Calculated properties

Formula; Space group; Case; Functional; Remark; Result; lab value
zinc-blende NbN; -; -; r²SCAN+rVV10; doubtful: it includes the strain energy of another functional's geometry; ΔE relative to the WZ phase 41.57 meV per atom; -
SnTiSr₂O₆; #87; +1.6% uniaxial strain along [001], other dimensions held; PBEsol; -; "strain energy per atom 2.762 meV per atom; uniaxial stress σ (positive in tension) 4.704 GPa"; -
PbSc₂S₄; #62; +2.4% biaxial strain in the (001) plane; PBEsol; -; average electron effective mass 0.64 m₀; -
Li₂SbNbO₆; #148; +1% uniaxial strain along [11-20]; PBEsol; -; theoretical energy gap 2.82 eV; -
MgGeSn₂N₄; #5; -; r²SCAN+rVV10; -; atomic volume 14.5 Å3/atom; -
Zn5S3Se2; R3m; at 2 GPa; PET-OMAD-S (machine-learned potential); -; atomic volume 19.9 Å3/atom; -
YInN2; P21/m; -; PET-OMAD-S (machine-learned potential); -; incompressibility 164 GPa; -
PtHfS₄; #12; -; r²SCAN+rVV10; -; formation energy from the elements -1.11 eV atom⁻¹; -
Ge₂ScGaTe₅; #156; -; PET-MAD-S 1.6 (machine-learned potential); doubtful: it includes the strain energy of another functional's geometry; formation energy from the elements -0.47 eV atom⁻¹; -
Ca6N2SbAs; Fm-3m; +2.4% biaxial strain in the (110) plane, other dimensions held; PBE; -; "mean distance to the closest neighbouring atom 2.641 angstrom; shortest As nearest-neighbour distance 3.411 angstrom; largest As–ligand distance in the first coordination shell 3.493 angstrom"; -
Ti₂S₃Se; #156; -; LDA; -; formation energy from the elements -1.55 eV atom⁻¹; -
Ta2O5; Pmmn; -; PBEsol; -; "lattice constant a 3.845 angstrom; b-axis length 13.02 angstrom; length of lattice vector c 3.867 angstrom; density ρ 7.584 g cm⁻³; mean distance to the closest neighbouring atom 1.931 angstrom; shortest O nearest-neighbour distance 1.903 angstrom"; Ta2O5 (rhombic): density 8.2 g/cm³